{"compound": "PtCo", "space_group": "Pmma, no. 51", "system": "under an applied pressure of 20 GPa", "method": "r2SCAN-L", "density of states within about 0.2 eV of the Fermi level [states/eV per atom]": 0.930, "mean Fermi velocity [10⁵ m/s]": 3.477, "spin polarisation near the Fermi level [%]": -61.54, "largest spin moment on one atom [μB]": 1.870, "measured": "PtCo (CuAuI type, P4/mmm) at ambient pressure: ordered moment = 1.6 μB (for Co, atomically ordered)"}